DFT results

According to LAK on r2SCAN geometries, a Ga atom (bonded to 4 O; 3.94 Å from the defect) at interstitial H (charge -1; as H on metal; nearest metals Ga at 1.5 Å, Ga at 2.8 Å, Zn at 3.0 Å, Ga at 3.1 Å and Zn at 3.7 Å) in InGaZnO₄ (amorphous, low density, 5.24 g/cm³) (remark: such values missed their lab check; a learned potential made the glass; usually not the lowest form at this charge) has a C_Q(⁷¹Ga) of 14.5 MHz.